First-principles data

Calculations on InGa4AlAs6 (Pmm2) with r²SCAN+D3(BJ) yield a hole mass (harmonic mean over directions) of 0.142 m_e.
With r2SCAN meta-GGA, we obtain for MgZn6Se5Te2 (R3m, #160) (-1.6% biaxial strain in the (0001) plane) a hole mass (harmonic mean over directions) of 0.382 m_e, an energy relative to the unstrained cell of 4.864 meV/atom and a mean in-plane stress, positive in tension of -1.934 GPa.
With optPBE-vdW, we obtain for Ca2AgBiS4 (P2/m) (remark: doubtful) an electron effective mass of 0.34 m_e.
With HISS, we obtain for Nb6MnAl (Pm-3, #200) a volume of 17 Å³/atom.
With DFT (PBEsol), we obtain for Zr3V2C3N2 (I4/mmm, #139) a bulk modulus of 261 GPa.
Calculations on SnBiSe3 (R-3, #148) (-1.6% biaxial strain in the (0001) plane) with vdW-DF2 yield an energy relative to the unstrained cell of 3.544 meV/atom and a mean in-plane stress, positive in tension of -1.058 GPa.
Calculations on RuAg2O2F4 (C2/m, #12) (-3% biaxial strain in the (010) plane, other dimensions held) with HSE06 hybrid DFT yield a theoretical smallest direct gap of 2.042 eV.
Calculations on Co2PtAl4 (R-3m, #166) (R-3m order with 50% unlike pairs) with r2SCAN meta-GGA yield a volume of 14 Å³/atom.
With r2SCAN meta-GGA, we obtain for UCu2Si2 (I4/mmm) (remark: doubtful: it includes the strain energy of another functional's geometry) a formation energy of -0.4 eV/atom.
Measurements on ZnS (P63mc) find a band gap of 3.91 eV (2H, 2 K, gap at Gamma). Calculations on hexagonal ZnS with HSE06@PBE yield a theoretical smallest direct gap of 3.377 eV.
With rev-vdW-DF2, we obtain for IBr3 (P-1, #2) (at 1 GPa) a volume of 32 Å³/atom.
Calculations on In4Al2N5As (P3m1, #156) with TPSS yield a density of states within about 0.4 eV of the Fermi level of 0.179 states/eV per atom.
With DFT (PBEsol), we obtain for CdHg3Te4 (I-42m, #121) (-2% biaxial strain in the (100) plane) an energy relative to the unstrained cell of 3.374 meV/atom and a mean in-plane stress, positive in tension of -0.808 GPa.
Calculations on Mn4FePtNi4 (P4/m) with DFT-LDA (remark: without LO-TO splitting) yield a highest zone-center phonon of 299 cm-1.
With r2SCAN meta-GGA, we obtain for TaWV2S8 (P3m1, #156) a magnetic moment of 0.2 μB/atom.
Calculations on U2Co3Si (P63/mmc) (+2.4% biaxial strain in the (0001) plane) with MACE-MPA-0 (machine-learned potential) yield an energy relative to the unstrained cell of 15.07 meV/atom and a mean in-plane stress, positive in tension of 6.895 GPa.
Calculations on MgCd3Te4 (P-4m2) (on the lattice of MgZn3Te4) with DFT-LDA yield a theoretical band gap of 1.5 eV.
With DFT (PBEsol), we obtain for Zr3TaSi2 (P-3m1) a volume of 18 Å³/atom.
Calculations on MgV2O5 (Cmcm, #63) (at 6 GPa) with r2SCAN meta-GGA (remark: doubtful) yield a hole mass (harmonic mean over directions) of 4.907 m_e.
With HSE06+D3(BJ), we obtain for VS2H (R3m) a volume of 12 Å³/atom.
Calculations on Ti3CoPt2Si3 (P3m1) (+2% biaxial strain in the (0001) plane) with r2SCAN meta-GGA yield a lattice constant a of 4.077 Å, a lattice constant c of 10.39 Å, a density of 7.515 g/cm³, a mean distance to the nearest neighbour of 2.476 Å, a shortest distance from Co to its first shell of neighbours of 2.401 Å and a longest distance from Co to its first shell of neighbours of 2.655 Å.
Calculations on RuCoPtAl (F-43m, #216) with r2SCAN meta-GGA yield a density of states within about 0.2 eV of the Fermi level of 0.647 states/eV per atom, a mean Fermi velocity of 3.208 10⁵ m/s, a spin polarisation near the Fermi level of -17.68 % and a largest spin moment on one atom of 1.792 μB.
Calculations on CaPdPtGe2 (I-4m2, #119) with HSE06 hybrid DFT yield a bulk modulus of 100 GPa.
With DFT (PBEsol), we obtain for Cr2TaNbC4 (P2/m) a volume of 10 Å³/atom.